Computed values

Cr2Ir3B5 (space group Imm2, No. 44)
functional: DFT-LDA
DOS within ~0.4 eV of EF: 0.508 states/eV per atom

AuAgF6 (space group R-3, No. 148), mercury-on-gold substitution (Hg_Au), 1 in every 4 substituted
functional: DFT-LDA
remark: doubtful
total magnetic moment per cell: 0.255 μB
maximum local spin moment: 0.032 μB

Sc2Pd2Ga (space group Immm, No. 71), neutral gallium self-interstitial (Ga_i), supercell of 30 atoms
functional: hybrid DFT (HSE06)
DOS within ~0.4 eV of EF: 0.456 states/eV per atom

SnCl2 (space group C2/m, No. 12), neutral missing chlorine atom (v_Cl) (site 1 of 3), supercell of 27 atoms
functional: r²SCAN+rVV10
total magnetic moment per cell: 0.999 μB
maximum local spin moment: 0.212 μB

Mg2Co3Ga, (10-10) film, about 8 Å thick (on the ordered crystal's own axes), with Fe for the outermost Co
functional: DFT (PBEsol)
DOS within ~0.2 eV of EF: 0.880 states/eV per atom
spin polarization P close to the Fermi level: -42.60 %
maximum local spin moment: 2.393 μB

TaRhCoZn (space group I-4m2, No. 119)
functional: DFT-LDA
remark: doubtful: it includes the strain energy of another functional's geometry
E_form: -0.44 eV per atom

CsMg4PAs2 (space group P4/mmm, No. 123), tin-on-phosphorus substitution (Sn_P), 1 in every 4 substituted
functional: DFT (r2SCAN)
lattice parameter a: 4.475 angstrom
lattice parameter c: 10.79 angstrom
mean distance between the dopant and its 8 nearest neighbours: 2.863 angstrom
volume change per atom: 2.490 %

TiMnFe4 (space group F-43m, No. 216), neutral missing manganese atom (v_Mn), supercell of 24 atoms
functional: DFT (r2SCAN)
remark: doubtful
DOS within ~0.4 eV of EF: 0.769 states/eV per atom
spin polarization P close to the Fermi level: -35.13 %
total magnetic moment per cell: 43.86 μB
maximum local spin moment: 3.682 μB

RuCo4Al5, thin (101)-oriented layer, ≈11-Å-thick layer, film plane {510} in the underlying cubic frame, outermost Al exchanged for Ge
functional: hybrid DFT (HSE06)
DOS within ~0.2 eV of EF: 0.251 states/eV per atom
spin polarization P close to the Fermi level: 1.32 %
maximum local spin moment: 1.798 μB

(100) Zr2Co2Au surface (space group P4/mbm, No. 127), 3.4 Å slab
functional: DFT-LDA
remark: doubtful: it includes the strain energy of another functional's geometry
surface formation energy: 2.56 J m-2

Ti6CuGa2 (space group P-62m), Hf substituting for Ti (12-fold site), 1 in 18
functional: DFT (PBEsol)
energy of substitution: 0.14 eV

GeTe (space group P212121, No. 19), 2D sheet, 1-layer slab
functional: hybrid DFT (HSE06)
calculated energy gap: 1.62 eV
experiment: bulk GeTe (R3m): optical gap = 0.8 eV (crystalline, approximate absorption edge, probably Burstein-shifted above the true gap)

(11-20) ScMoC2 surface (space group P63/mmc, No. 194), 6.2 Å slab
functional: DFT (PBEsol)
DOS within ~0.2 eV of EF: 0.573 states/eV per atom

HfZrNi3 (space group Cmc21, No. 36)
functional: DFT (PBEsol)
E_form: -0.42 eV per atom

InGaSe3 (space group C2/m, No. 12), neutral gallium antisite on the indium site (Ga_In), vs. pure elements, 30 atoms/cell
functional: r²SCAN+D3(BJ)
E_f: 0.33 eV

Ag2MnSbSe4 (space group Pmn21), Bi substituting for Se (site 1 of 3), 6.25% Bi
functional: DFT (r2SCAN)
DOS within ~0.4 eV of EF: 0.245 states/eV per atom
spin polarization P close to the Fermi level: 49.84 %
total magnetic moment per cell: 16.15 μB
maximum local spin moment: 4.145 μB

(110) CoAgAl surface (space group I4mm, No. 107), 8.2 Å slab
functional: DFT-LDA
DOS within ~0.2 eV of EF: 0.788 states/eV per atom

Tl2LiMnH6 (space group P-3m1, No. 164)
functional: DFT (PBEsol)
DOS within ~0.4 eV of EF: 0.235 states/eV per atom
spin polarization P close to the Fermi level: -97.37 %
Voigt–Reuss–Hill shear modulus: 9.45 GPa
E_VRH: 24.64 GPa
elastic stiffness constant C11: 33.27 GPa
elastic stiffness constant C12: 9.87 GPa

FeCo7 (space group P-6m2), (11-20) surface, 6.1 Å film
functional: DFT (r2SCAN)
net magnetic moment μ: 2.03 Bohr magnetons per atom

Y2Au2Bi (space group P4/mbm)
functional: hybrid DFT (HSE06)
remark: doubtful: it includes the strain energy of another functional's geometry
E_form: -0.88 eV per atom

KNbO3 (space group P4mm, No. 99), hafnium-on-niobium substitution (Hf_Nb), 1 in every 6 substituted
functional: DFT (r2SCAN)
total magnetic moment per cell: 0.999 μB
maximum local spin moment: 0.077 μB

Fe2PtPd (space group P4/mmm), (110) surface, 3.8 Å film
functional: hybrid DFT (HSE06)
remark: doubtful: the run may have ended in a false, metastable or unconverged electronic or spin state
net magnetic moment μ: 1.90 Bohr magnetons per atom

La2ZnPtO6 (space group R-3, No. 148)
functional: DFT (PBEsol)
me*: 1.45 m_0

CoNi (space group P-3m1), neutral Ni vacancy, 36-atom cell
functional: DFT (r2SCAN)
DOS within ~0.4 eV of EF: 0.871 states/eV per atom
spin polarization P close to the Fermi level: -66.05 %
maximum local spin moment: 1.905 μB